Relaxed structures from a DFT study of the reaction Zr-O-H* + SiH3(NiPr2) → Zr-O-SiH3* + HNiPr2 (next cycle's ligand exchange; following O-H* + ZrCl4 → O-ZrCl3* + HCl and then O-ZrCl3* + H2O → O-ZrCl2(OH)* + HCl and then O-ZrCl2(OH)* + H2O → O-ZrCl(OH)2* + HCl and then O-ZrCl(OH)2* + H2O → O-Zr(OH)3* + HCl; the grafted Zr is bonded to one O and one OH of the surface) on α-cristobalite SiO2(101) with 4.9 single silanols per nm²

They can include metastable forms, forms that only their symmetry keeps from distorting, and reference structures, such as a clean host or a free molecule. Many lattices were held, and may come from another functional. Learned potentials proposed many of the starting structures, and made any amorphous part.

A slab (6 C, 35 H, 1 N, 67 O, 33 Si and 1 Zr atoms), relaxed in r2SCAN+rVV10 with the first 40 atoms held:
143
Lattice="12.8567 0 0 -2.0524 12.6918 0 0 0 27.5" pbc="T T F"
H 7.08 2.814 6
H 3.353 5.987 6
H -0.375 9.16 6
H 8.755 12.333 6
H 1.73 0.184 6.474
H 10.859 3.357 6.474
H 7.132 6.53 6.474
H 3.405 9.703 6.474
O 5.86 1.102 7.332
O 2.133 4.275 7.332
O 11.262 7.448 7.332
O 7.535 10.621 7.332
Si 6.589 2.542 7.355
Si 2.862 5.715 7.355
Si -0.866 8.888 7.355
Si 8.264 12.061 7.355
Si 2.254 0.294 7.843
O 9.266 0.518 7.774
Si 11.383 3.467 7.843
O 5.539 3.691 7.774
Si 7.656 6.64 7.843
O 1.812 6.864 7.774
Si 3.929 9.813 7.843
O 10.942 10.037 7.774
O 0 2.816 7.898
O 9.129 5.989 7.898
O 5.402 9.162 7.898
O 1.675 12.335 7.898
Si 5.232 0.017 8.345
O 2.383 1.84 8.29
Si 1.505 3.19 8.345
O 11.512 5.013 8.29
Si 10.634 6.363 8.345
O 7.785 8.186 8.29
Si 6.907 9.536 8.345
O 4.058 11.358 8.29
O 7.806 2.577 8.414
O 4.078 5.75 8.414
O 0.351 8.923 8.414
O 9.48 12.096 8.414
Si 1.652 8.063 8.847
Si 9.107 1.722 8.851
O 10.409 2.675 8.866
Si 5.374 4.893 8.852
O 6.681 5.845 8.865
O 2.953 9.023 8.867
Si 10.778 11.237 8.854
O -0.773 12.189 8.867
O 5.249 0.665 9.825
O 1.544 3.838 9.819
O 10.672 6.984 9.835
O 6.919 10.164 9.833
O 5.145 4.332 10.348
O 1.47 7.448 10.327
O 8.927 1.153 10.356
O 10.563 10.663 10.35
O 0.14 2.127 11.213
O 1.779 11.673 11.228
Si 4.59 0.41 11.274
Si 0.895 3.563 11.266
O 9.201 5.355 11.287
Si 10.037 6.741 11.294
O 5.52 8.48 11.296
Si 6.297 9.896 11.292
O -0.155 4.744 11.606
O 9.038 7.968 11.63
O 3.583 1.602 11.66
O 5.273 11.095 11.667
Si 9.442 1.371 11.877
Si 5.678 4.5 11.867
Si 1.972 7.654 11.85
Si -1.754 10.848 11.867
O 7.145 3.839 11.995
O -0.288 10.199 12.022
O 10.909 0.746 12.1
O 3.443 7.032 12.087
O 2.105 9.226 12.195
O 9.531 2.925 12.294
O 5.833 6.056 12.29
Si 1.251 10.593 12.323
O -1.629 12.408 12.262
O 5.786 0.425 12.377
Si 12.462 1.106 12.357
O 2.053 3.589 12.388
Si 8.654 4.281 12.374
O 11.195 6.716 12.421
Si 4.976 7.422 12.412
O 7.479 9.944 12.397
Si 5.067 12.294 12.722
O 8.4 0.567 12.83
Si 3.366 2.742 12.807
O 4.658 3.72 12.848
Si -0.322 5.863 12.772
O 0.926 6.892 12.81
Si 8.802 9.087 12.773
O 10.083 10.069 12.863
O -0.212 1.807 13.815
O 1.49 11.21 13.784
O 8.794 4.855 13.882
O 5.256 8.041 13.885
H 8.766 5.804 14.046
H 0.686 1.826 14.18
O 3.02 2.104 14.246
O -0.434 5.162 14.225
O 8.549 8.369 14.216
O 4.744 11.658 14.217
H 12.152 4.237 14.252
H 7.613 8.267 14.44
H 4.617 8.588 14.399
H 5.228 10.867 14.496
H 3.7 1.615 14.765
H -0.793 8.412 14.755
H -0.77 11.611 15.135
H 10.404 12.164 15.124
Zr 2.609 11.365 15.39
H 0.207 7.151 15.469
H 0.769 8.831 15.476
H 10.62 9.695 15.463
O 4.921 0.654 15.621
H 5.717 1.191 15.598
C -0.109 8.189 15.581
O 3.814 9.695 15.554
C -1.669 11.725 15.746
H 3.571 9.07 16.246
H 8.619 10.852 16.204
H 10.124 7.661 16.302
C 10.723 10.387 16.303
H -1.448 12.432 16.553
O 1.377 10.936 16.772
H 11.192 6.4 16.915
C -0.779 8.369 16.937
H 0.462 10.553 16.931
C 9.346 10.519 16.951
C 10.875 7.436 17.065
N -1.105 9.799 17.212
H 8.999 9.568 17.362
H -0.046 8.089 17.706
H 9.35 11.264 17.755
H 10.407 7.514 18.05
Si -1.133 10.238 18.903
H -1.256 11.708 19.01
H 0.154 9.784 19.476
H 10.622 9.62 19.691

A slab (6 C, 35 H, 1 N, 67 O, 33 Si and 1 Zr atoms), relaxed in r2SCAN+rVV10 with the first 40 atoms held:
143
Lattice="12.8567 0 0 -2.0524 12.6918 0 0 0 27.5" pbc="T T F"
H 7.08 2.814 6
H 3.353 5.987 6
H -0.375 9.16 6
H 8.755 12.333 6
H 1.73 0.184 6.474
H 10.859 3.357 6.474
H 7.132 6.53 6.474
H 3.405 9.703 6.474
O 5.86 1.102 7.332
O 2.133 4.275 7.332
O 11.262 7.448 7.332
O 7.535 10.621 7.332
Si 6.589 2.542 7.355
Si 2.862 5.715 7.355
Si -0.866 8.888 7.355
Si 8.264 12.061 7.355
Si 2.254 0.294 7.843
O 9.266 0.518 7.774
Si 11.383 3.467 7.843
O 5.539 3.691 7.774
Si 7.656 6.64 7.843
O 1.812 6.864 7.774
Si 3.929 9.813 7.843
O 10.942 10.037 7.774
O 0 2.816 7.898
O 9.129 5.989 7.898
O 5.402 9.162 7.898
O 1.675 12.335 7.898
Si 5.232 0.017 8.345
O 2.383 1.84 8.29
Si 1.505 3.19 8.345
O 11.512 5.013 8.29
Si 10.634 6.363 8.345
O 7.785 8.186 8.29
Si 6.907 9.536 8.345
O 4.058 11.358 8.29
O 7.806 2.577 8.414
O 4.078 5.75 8.414
O 0.351 8.923 8.414
O 9.48 12.096 8.414
Si 9.108 1.721 8.85
Si 1.649 8.062 8.849
O 10.408 2.677 8.866
Si 5.377 4.892 8.856
O 6.681 5.847 8.865
O 2.952 9.02 8.867
Si 10.779 11.239 8.85
O -0.773 12.191 8.866
O 5.245 0.666 9.825
O 1.555 3.841 9.816
O 10.647 7.002 9.829
O 6.917 10.153 9.839
O 8.941 1.132 10.348
O 1.438 7.453 10.328
O 10.568 10.668 10.346
O 5.182 4.321 10.353
O 0.122 2.138 11.193
O 1.797 11.662 11.236
Si 4.592 0.408 11.277
Si 0.889 3.566 11.253
O 9.2 5.359 11.272
Si 10.002 6.765 11.287
O 5.483 8.504 11.316
Si 6.292 9.902 11.302
O -0.159 4.75 11.582
O 9.004 7.983 11.644
O 3.574 1.596 11.663
O 5.286 11.122 11.663
Si 9.456 1.372 11.866
Si 5.68 4.515 11.885
Si 1.947 7.637 11.851
Si -1.748 10.864 11.859
O -0.287 10.206 12.022
O 10.92 0.747 12.122
O 7.149 3.874 12.086
O 3.416 7.008 12.056
O 9.559 2.936 12.227
O 2.085 9.203 12.219
O -1.604 12.426 12.246
Si 12.475 1.115 12.35
O 5.811 6.075 12.284
Si 1.253 10.587 12.33
O 5.788 0.441 12.378
O 2.034 3.586 12.39
Si 8.679 4.287 12.376
O 11.181 6.753 12.396
Si 4.937 7.429 12.414
O 7.466 9.942 12.414
Si -0.368 5.866 12.739
Si 5.074 12.315 12.722
O 8.402 0.597 12.83
Si 3.356 2.743 12.802
O 4.643 3.726 12.843
O 0.912 6.854 12.819
Si 8.808 9.113 12.793
O 10.077 10.112 12.851
O -0.151 1.826 13.801
O 1.49 11.21 13.788
O 8.811 4.9 13.872
O 5.17 8.01 13.902
H 0.744 1.756 14.169
O 3.007 2.109 14.244
H -0.416 4.199 14.228
O -0.68 5.126 14.157
H 9.7 5.092 14.197
O 4.749 11.679 14.216
O 8.669 8.476 14.276
H 7.883 7.945 14.445
H 4.566 8.605 14.398
H 5.25 10.903 14.506
H 3.694 1.625 14.763
H -0.801 8.407 14.763
H -0.81 11.588 15.142
H 10.356 12.117 15.129
Zr 2.606 11.393 15.394
H 0.238 7.168 15.461
H 0.763 8.858 15.46
H 10.596 9.658 15.494
O 4.917 0.687 15.6
H 5.712 1.224 15.569
C -0.1 8.199 15.578
O 3.809 9.734 15.579
C -1.71 11.697 15.755
H 10.164 7.611 16.328
H 3.577 9.112 16.277
C 10.704 10.357 16.326
H 8.594 10.792 16.255
H -1.494 12.415 16.554
O 1.364 10.979 16.772
C -0.752 8.366 16.945
H 0.458 10.58 16.931
H 11.262 6.378 16.952
C 9.336 10.475 16.994
C 10.923 7.409 17.09
N -1.103 9.788 17.225
H 9.008 9.522 17.413
H -0.001 8.101 17.702
H 9.345 11.223 17.795
H 10.458 7.488 18.076
Si -1.128 10.216 18.919
H -1.259 11.685 19.036
H 0.165 9.768 19.484
H 10.637 9.584 19.707

A slab (6 C, 35 H, 1 N, 67 O, 33 Si and 1 Zr atoms), relaxed in r2SCAN+rVV10 with the first 40 atoms held:
143
Lattice="12.8567 0 0 -2.0524 12.6918 0 0 0 27.5" pbc="T T F"
H 7.08 2.814 6
H 3.353 5.987 6
H -0.375 9.16 6
H 8.755 12.333 6
H 1.73 0.184 6.474
H 10.859 3.357 6.474
H 7.132 6.53 6.474
H 3.405 9.703 6.474
O 5.86 1.102 7.332
O 2.133 4.275 7.332
O 11.262 7.448 7.332
O 7.535 10.621 7.332
Si 6.589 2.542 7.355
Si 2.862 5.715 7.355
Si -0.866 8.888 7.355
Si 8.264 12.061 7.355
Si 2.254 0.294 7.843
O 9.266 0.518 7.774
Si 11.383 3.467 7.843
O 5.539 3.691 7.774
Si 7.656 6.64 7.843
O 1.812 6.864 7.774
Si 3.929 9.813 7.843
O 10.942 10.037 7.774
O 0 2.816 7.898
O 9.129 5.989 7.898
O 5.402 9.162 7.898
O 1.675 12.335 7.898
Si 5.232 0.017 8.345
O 2.383 1.84 8.29
Si 1.505 3.19 8.345
O 11.512 5.013 8.29
Si 10.634 6.363 8.345
O 7.785 8.186 8.29
Si 6.907 9.536 8.345
O 4.058 11.358 8.29
O 7.806 2.577 8.414
O 4.078 5.75 8.414
O 0.351 8.923 8.414
O 9.48 12.096 8.414
Si 9.108 1.721 8.849
Si 1.649 8.062 8.849
O 10.408 2.677 8.866
Si 5.377 4.892 8.855
O 6.68 5.848 8.865
O 2.953 9.02 8.868
Si 10.78 11.239 8.851
O -0.772 12.192 8.867
O 5.244 0.667 9.825
O 1.557 3.843 9.815
O 10.645 7.003 9.829
O 6.917 10.153 9.839
O 8.94 1.133 10.347
O 1.438 7.453 10.328
O 10.571 10.67 10.348
O 5.184 4.32 10.353
O 0.117 2.146 11.19
O 1.793 11.667 11.239
Si 4.588 0.413 11.276
Si 0.887 3.572 11.251
O 9.19 5.369 11.274
Si 9.999 6.771 11.288
O 5.478 8.513 11.323
Si 6.291 9.909 11.303
O -0.159 4.758 11.576
O 9.006 7.994 11.644
O 3.571 1.602 11.66
O 5.287 11.133 11.66
Si 9.454 1.379 11.864
Si 5.678 4.517 11.885
Si 1.945 7.64 11.853
Si -1.748 10.872 11.862
O -0.288 10.214 12.035
O 10.917 0.753 12.123
O 7.146 3.876 12.096
O 3.414 7.012 12.061
O 9.559 2.944 12.22
O 2.083 9.207 12.218
O -1.605 12.436 12.245
Si 12.472 1.123 12.348
O 5.81 6.078 12.278
Si 1.254 10.592 12.335
O 5.786 0.449 12.376
O 2.029 3.59 12.391
Si 8.678 4.293 12.378
O 11.178 6.757 12.396
Si 4.936 7.431 12.416
O 7.463 9.951 12.416
Si -0.37 5.87 12.736
Si 5.073 12.325 12.72
O 8.4 0.608 12.831
Si 3.353 2.747 12.801
O 4.638 3.732 12.843
O 0.909 6.859 12.82
Si 8.806 9.122 12.794
O 10.073 10.124 12.855
O -0.155 1.837 13.798
O 1.5 11.212 13.793
O 8.818 4.902 13.874
O 5.173 8.001 13.908
H 0.741 1.769 14.165
O 3.004 2.112 14.242
H -0.419 4.196 14.218
O -0.684 5.124 14.151
H 9.71 5.09 14.194
O 4.749 11.689 14.214
O 8.667 8.485 14.277
H 7.884 7.947 14.442
H 4.576 8.605 14.401
H 5.25 10.915 14.509
H 3.691 1.63 14.764
H -0.817 8.441 14.752
H -0.762 11.644 15.155
H 10.414 12.204 15.158
H 0.209 7.188 15.445
H 0.755 8.872 15.447
Zr 2.616 11.401 15.4
H 10.619 9.733 15.482
O 4.915 0.697 15.604
H 5.708 1.237 15.565
C -0.116 8.223 15.565
O 3.832 9.752 15.594
C -1.656 11.759 15.773
H 8.631 10.891 16.248
H 10.136 7.68 16.314
H 3.613 9.133 16.299
C 10.734 10.419 16.325
H -1.426 12.461 16.582
O 1.381 10.982 16.78
H 11.213 6.423 16.925
C -0.765 8.394 16.934
H 0.471 10.589 16.94
C 9.363 10.551 16.986
C 10.892 7.457 17.073
N -1.089 9.821 17.222
H 9.017 9.598 17.391
H -0.019 8.111 17.689
H 9.38 11.29 17.797
H 10.431 7.535 18.061
Si -1.109 10.241 18.919
H -1.223 11.711 19.043
H 0.179 9.774 19.481
H 10.648 9.619 19.704

A slab (20 H, 67 O, 33 Si and 1 Zr atoms), relaxed in r2SCAN+rVV10 with the first 40 atoms held:
121
Lattice="12.8567 0 0 -2.0524 12.6918 0 0 0 27.5" pbc="T T F"
H 7.08 2.814 6
H 3.353 5.987 6
H -0.375 9.16 6
H 8.755 12.333 6
H 1.73 0.184 6.474
H 10.859 3.357 6.474
H 7.132 6.53 6.474
H 3.405 9.703 6.474
O 5.86 1.102 7.332
O 2.133 4.275 7.332
O 11.262 7.448 7.332
O 7.535 10.621 7.332
Si 6.589 2.542 7.355
Si 2.862 5.715 7.355
Si -0.866 8.888 7.355
Si 8.264 12.061 7.355
Si 2.254 0.294 7.843
O 9.266 0.518 7.774
Si 11.383 3.467 7.843
O 5.539 3.691 7.774
Si 7.656 6.64 7.843
O 1.812 6.864 7.774
Si 3.929 9.813 7.843
O 10.942 10.037 7.774
O 0 2.816 7.898
O 9.129 5.989 7.898
O 5.402 9.162 7.898
O 1.675 12.335 7.898
Si 5.232 0.017 8.345
O 2.383 1.84 8.29
Si 1.505 3.19 8.345
O 11.512 5.013 8.29
Si 10.634 6.363 8.345
O 7.785 8.186 8.29
Si 6.907 9.536 8.345
O 4.058 11.358 8.29
O 7.806 2.577 8.414
O 4.078 5.75 8.414
O 0.351 8.923 8.414
O 9.48 12.096 8.414
Si 9.109 1.721 8.849
Si 1.649 8.063 8.849
O 10.408 2.677 8.866
Si 5.377 4.892 8.853
O 6.68 5.848 8.865
O 2.952 9.02 8.867
Si 10.78 11.239 8.85
O -0.773 12.193 8.866
O 5.246 0.661 9.828
O 1.547 3.842 9.818
O 10.641 7.007 9.826
O 6.925 10.156 9.837
O 8.945 1.133 10.348
O 5.18 4.314 10.348
O 1.439 7.458 10.332
O 10.579 10.662 10.344
O 0.111 2.169 11.224
Si 4.588 0.424 11.279
Si 0.886 3.592 11.262
O 9.203 5.382 11.293
Si 10.002 6.79 11.291
O 5.474 8.522 11.312
Si 6.295 9.912 11.298
O 1.778 11.687 11.266
O -0.141 4.791 11.596
O 9.003 8.009 11.643
O 5.29 11.143 11.64
O 3.584 1.625 11.654
Si 9.464 1.383 11.863
Si 5.689 4.52 11.873
Si 1.953 7.654 11.853
Si -1.749 10.871 11.861
O -0.289 10.211 12.045
O 10.922 0.752 12.127
O 7.155 3.874 12.072
O 3.42 7.017 12.056
O 9.568 2.949 12.213
O 2.1 9.224 12.207
O -1.593 12.439 12.222
O 5.823 6.084 12.252
Si 1.249 10.592 12.346
O 5.784 0.447 12.383
Si 12.478 1.119 12.363
O 2.04 3.61 12.394
Si 8.682 4.294 12.379
O 11.188 6.792 12.389
Si 4.945 7.431 12.401
O 7.454 9.955 12.422
Si 5.082 12.332 12.701
O 8.402 0.617 12.829
Si 3.363 2.768 12.795
O 4.651 3.748 12.845
Si -0.365 5.909 12.751
O 0.916 6.898 12.839
Si 8.805 9.131 12.804
O 10.062 10.143 12.849
O -0.146 1.79 13.83
O 1.499 11.189 13.821
O 8.793 4.88 13.885
O 5.19 7.99 13.896
H 0.76 1.75 14.173
O 3.022 2.124 14.236
H 9.675 5.09 14.218
O -0.698 5.188 14.169
O 4.767 11.665 14.194
H -0.366 4.292 14.301
O 8.668 8.49 14.28
H 7.897 7.938 14.447
H 4.595 8.595 14.387
H 5.302 10.904 14.467
H 3.722 1.643 14.734
Zr 2.699 11.41 15.349
O 4.989 0.698 15.525
H 5.755 1.276 15.547
O 3.849 9.733 15.563
H 3.627 9.114 16.266
O 1.584 11.057 16.894
H -0.723 10.252 17.636
Si 0.566 10.775 18.143
H 0.328 12.029 18.894
H 1.174 9.774 19.054

A slab (20 H, 67 O, 33 Si and 1 Zr atoms), relaxed in r2SCAN+rVV10 with the first 40 atoms held:
121
Lattice="12.8567 0 0 -2.0524 12.6918 0 0 0 27.5" pbc="T T F"
H 7.08 2.814 6
H 3.353 5.987 6
H -0.375 9.16 6
H 8.755 12.333 6
H 1.73 0.184 6.474
H 10.859 3.357 6.474
H 7.132 6.53 6.474
H 3.405 9.703 6.474
O 5.86 1.102 7.332
O 2.133 4.275 7.332
O 11.262 7.448 7.332
O 7.535 10.621 7.332
Si 6.589 2.542 7.355
Si 2.862 5.715 7.355
Si -0.866 8.888 7.355
Si 8.264 12.061 7.355
Si 2.254 0.294 7.843
O 9.266 0.518 7.774
Si 11.383 3.467 7.843
O 5.539 3.691 7.774
Si 7.656 6.64 7.843
O 1.812 6.864 7.774
Si 3.929 9.813 7.843
O 10.942 10.037 7.774
O 0 2.816 7.898
O 9.129 5.989 7.898
O 5.402 9.162 7.898
O 1.675 12.335 7.898
Si 5.232 0.017 8.345
O 2.383 1.84 8.29
Si 1.505 3.19 8.345
O 11.512 5.013 8.29
Si 10.634 6.363 8.345
O 7.785 8.186 8.29
Si 6.907 9.536 8.345
O 4.058 11.358 8.29
O 7.806 2.577 8.414
O 4.078 5.75 8.414
O 0.351 8.923 8.414
O 9.48 12.096 8.414
Si 9.109 1.721 8.848
O 10.409 2.677 8.866
Si 5.377 4.892 8.855
O 6.68 5.847 8.865
Si 1.649 8.063 8.85
O 2.952 9.02 8.867
Si 10.78 11.238 8.85
O -0.773 12.193 8.866
O 5.248 0.657 9.83
O 1.547 3.843 9.817
O 10.639 7.004 9.827
O 6.924 10.156 9.836
O 8.942 1.134 10.345
O 1.439 7.464 10.335
O 10.579 10.662 10.344
O 5.178 4.317 10.351
O 0.116 2.16 11.217
Si 4.587 0.412 11.278
Si 0.883 3.587 11.259
O 9.207 5.364 11.285
Si 9.997 6.777 11.29
O 5.479 8.505 11.301
Si 6.29 9.901 11.294
O 1.773 11.678 11.258
O -0.148 4.781 11.596
O 8.993 7.993 11.646
O 5.274 11.121 11.636
O 3.582 1.614 11.651
Si 9.46 1.371 11.862
Si 5.685 4.517 11.879
Si 1.947 7.655 11.859
Si -1.754 10.866 11.863
O 10.923 0.747 12.119
O 7.151 3.875 12.077
O 3.414 7.019 12.063
O -0.293 10.208 12.052
O 9.556 2.933 12.231
O 2.092 9.223 12.224
O -1.597 12.433 12.231
O 5.811 6.078 12.27
O 5.778 0.429 12.388
Si 12.475 1.115 12.359
O 2.038 3.607 12.39
Si 8.68 4.287 12.382
O 11.181 6.781 12.391
Si 4.94 7.432 12.404
O 7.449 9.946 12.418
Si 1.244 10.595 12.351
Si 5.078 12.312 12.699
O 8.409 0.581 12.816
Si 3.358 2.761 12.785
O 4.649 3.734 12.846
Si -0.371 5.9 12.75
O 0.908 6.891 12.837
Si 8.797 9.12 12.802
O 10.056 10.13 12.845
O -0.151 1.795 13.823
O 1.496 11.211 13.818
O 8.799 4.893 13.88
O 5.188 8.016 13.888
H 0.755 1.753 14.166
O 3.003 2.111 14.225
H 9.683 5.103 14.208
O -0.698 5.174 14.168
O 4.77 11.638 14.191
H -0.393 4.266 14.281
O 8.657 8.484 14.28
H 7.882 7.935 14.444
H 4.573 8.59 14.397
H 5.303 10.872 14.45
H 3.686 1.597 14.701
H 7.028 2.139 14.729
Zr 2.701 11.41 15.35
O 5.058 0.696 15.529
O 3.815 9.706 15.555
Si 6.151 1.872 15.893
H 5.423 3.11 16.257
H 3.58 9.111 16.274
O 1.622 11.107 16.909
H 6.986 1.434 17.041
H 1.096 11.331 17.675

A slab (20 H, 67 O, 33 Si and 1 Zr atoms), relaxed in r2SCAN+rVV10 with the first 40 atoms held:
121
Lattice="12.8567 0 0 -2.0524 12.6918 0 0 0 27.5" pbc="T T F"
H 7.08 2.814 6
H 3.353 5.987 6
H -0.375 9.16 6
H 8.755 12.333 6
H 1.73 0.184 6.474
H 10.859 3.357 6.474
H 7.132 6.53 6.474
H 3.405 9.703 6.474
O 5.86 1.102 7.332
O 2.133 4.275 7.332
O 11.262 7.448 7.332
O 7.535 10.621 7.332
Si 6.589 2.542 7.355
Si 2.862 5.715 7.355
Si -0.866 8.888 7.355
Si 8.264 12.061 7.355
Si 2.254 0.294 7.843
O 9.266 0.518 7.774
Si 11.383 3.467 7.843
O 5.539 3.691 7.774
Si 7.656 6.64 7.843
O 1.812 6.864 7.774
Si 3.929 9.813 7.843
O 10.942 10.037 7.774
O 0 2.816 7.898
O 9.129 5.989 7.898
O 5.402 9.162 7.898
O 1.675 12.335 7.898
Si 5.232 0.017 8.345
O 2.383 1.84 8.29
Si 1.505 3.19 8.345
O 11.512 5.013 8.29
Si 10.634 6.363 8.345
O 7.785 8.186 8.29
Si 6.907 9.536 8.345
O 4.058 11.358 8.29
O 7.806 2.577 8.414
O 4.078 5.75 8.414
O 0.351 8.923 8.414
O 9.48 12.096 8.414
Si 1.645 8.062 8.847
Si 9.108 1.719 8.855
O 10.408 2.676 8.867
Si 5.378 4.895 8.854
O 6.682 5.848 8.866
O 2.953 9.015 8.869
Si 10.782 11.238 8.852
O -0.774 12.196 8.865
O 5.233 0.664 9.825
O 1.541 3.836 9.82
O 10.655 7.006 9.823
O 6.939 10.161 9.835
O 1.405 7.45 10.32
O 10.6 10.657 10.346
O 8.933 1.146 10.361
O 5.186 4.343 10.362
O 0.101 2.151 11.223
Si 4.586 0.416 11.281
Si 0.874 3.574 11.259
O 9.231 5.333 11.251
Si 10.007 6.757 11.276
O 5.503 8.493 11.263
Si 6.311 9.895 11.294
O 1.784 11.675 11.271
O -0.16 4.768 11.593
O 8.985 7.954 11.629
O 5.286 11.102 11.644
O 3.576 1.612 11.665
Si 1.93 7.64 11.836
Si 9.434 1.357 11.89
Si 5.672 4.535 11.896
Si -1.745 10.861 11.871
O 3.401 6.988 11.988
O 10.904 0.748 12.14
O 7.147 3.917 12.111
O -0.279 10.225 12.087
O 2.088 9.202 12.197
O -1.616 12.429 12.242
O 9.524 2.919 12.283
O 5.781 6.091 12.331
Si 4.906 7.45 12.348
O 5.797 0.448 12.364
Si 12.46 1.111 12.369
O 2.027 3.6 12.39
Si 8.688 4.299 12.38
O 11.179 6.771 12.389
O 7.465 9.913 12.422
Si 1.271 10.588 12.372
Si -0.374 5.887 12.747
Si 5.054 12.278 12.716
O 8.386 0.559 12.845
Si 3.349 2.76 12.799
O 4.639 3.739 12.849
O 0.913 6.869 12.833
Si 8.813 9.079 12.792
O 10.055 10.111 12.832
O -0.159 1.793 13.832
O 5.02 8.243 13.766
O 1.572 11.171 13.835
O 8.852 4.976 13.853
H 0.746 1.744 14.177
O 3.012 2.138 14.249
H 9.757 5.046 14.189
O -0.72 5.163 14.164
O 4.678 11.602 14.182
H -0.37 4.275 14.303
H 8.387 7.488 14.293
O 8.694 8.4 14.253
H 5.081 10.747 14.4
H 4.664 7.848 14.572
H 3.756 1.744 14.769
H 5.89 1.36 15.277
O 5.073 0.893 15.47
Zr 2.596 11.624 15.458
O 3.701 10.128 16.176
H 4.074 7.612 16.295
O 1.206 11.646 16.773
Si 3.881 8.833 17.139
H 0.394 11.652 17.273
H 2.686 8.597 17.984
H 5.083 8.973 17.994

A slab (20 H, 67 O, 33 Si and 1 Zr atoms), relaxed in r2SCAN+rVV10 with the first 40 atoms held:
121
Lattice="12.8567 0 0 -2.0524 12.6918 0 0 0 27.5" pbc="T T F"
H 7.08 2.814 6
H 3.353 5.987 6
H -0.375 9.16 6
H 8.755 12.333 6
H 1.73 0.184 6.474
H 10.859 3.357 6.474
H 7.132 6.53 6.474
H 3.405 9.703 6.474
O 5.86 1.102 7.332
O 2.133 4.275 7.332
O 11.262 7.448 7.332
O 7.535 10.621 7.332
Si 6.589 2.542 7.355
Si 2.862 5.715 7.355
Si -0.866 8.888 7.355
Si 8.264 12.061 7.355
Si 2.254 0.294 7.843
O 9.266 0.518 7.774
Si 11.383 3.467 7.843
O 5.539 3.691 7.774
Si 7.656 6.64 7.843
O 1.812 6.864 7.774
Si 3.929 9.813 7.843
O 10.942 10.037 7.774
O 0 2.816 7.898
O 9.129 5.989 7.898
O 5.402 9.162 7.898
O 1.675 12.335 7.898
Si 5.232 0.017 8.345
O 2.383 1.84 8.29
Si 1.505 3.19 8.345
O 11.512 5.013 8.29
Si 10.634 6.363 8.345
O 7.785 8.186 8.29
Si 6.907 9.536 8.345
O 4.058 11.358 8.29
O 7.806 2.577 8.414
O 4.078 5.75 8.414
O 0.351 8.923 8.414
O 9.48 12.096 8.414
Si 9.109 1.721 8.849
Si 1.649 8.063 8.849
Si 10.78 11.238 8.85
O 10.408 2.677 8.866
Si 5.378 4.893 8.854
O 6.68 5.849 8.866
O 2.953 9.021 8.868
O -0.772 12.193 8.867
O 5.247 0.661 9.828
O 1.543 3.84 9.82
O 10.641 7.011 9.824
O 6.923 10.156 9.837
O 8.944 1.132 10.348
O 5.185 4.314 10.349
O 1.441 7.457 10.33
O 10.575 10.66 10.342
O 0.107 2.17 11.231
Si 4.585 0.425 11.277
Si 0.883 3.591 11.266
O 9.198 5.38 11.278
Si 9.995 6.79 11.285
O 5.469 8.526 11.314
Si 6.294 9.914 11.298
O 1.77 11.69 11.259
O 3.582 1.627 11.65
O -0.142 4.792 11.602
O 8.994 8.007 11.64
O 5.289 11.146 11.64
Si 9.46 1.385 11.864
Si 5.688 4.523 11.877
Si 1.95 7.657 11.853
Si -1.754 10.868 11.859
O -0.293 10.208 12.04
O 10.917 0.752 12.135
O 7.154 3.881 12.09
O 3.416 7.021 12.065
O 9.565 2.95 12.213
O 2.099 9.229 12.199
O -1.599 12.435 12.22
O 5.818 6.087 12.254
Si 1.244 10.595 12.338
O 5.776 0.443 12.386
Si 12.473 1.116 12.367
O 2.038 3.61 12.396
Si 8.685 4.3 12.377
O 11.179 6.791 12.385
Si 4.942 7.435 12.405
O 7.452 9.956 12.422
Si -0.371 5.916 12.75
Si 5.078 12.332 12.702
O 8.395 0.621 12.83
Si 3.362 2.767 12.794
O 4.649 3.748 12.845
O 0.908 6.907 12.836
Si 8.801 9.127 12.803
O 10.061 10.136 12.847
O -0.146 1.778 13.837
O 1.496 11.192 13.813
O 8.816 4.9 13.876
O 5.193 7.995 13.899
H 0.761 1.74 14.176
O 3.021 2.119 14.233
H 9.703 5.107 14.199
O -0.711 5.204 14.172
O 4.764 11.663 14.194
H -0.364 4.317 14.322
O 8.663 8.486 14.278
H 7.886 7.941 14.445
H 4.596 8.597 14.395
H 5.303 10.905 14.467
H 3.717 1.633 14.733
Zr 2.69 11.395 15.347
O 4.971 0.679 15.548
H 5.731 1.265 15.592
O 3.847 9.724 15.565
H 3.624 9.106 16.269
O 1.557 11.014 16.874
H -0.906 10.655 17.452
Si 0.453 10.705 18.039
H 0.758 9.399 18.674
H 0.503 11.764 19.076
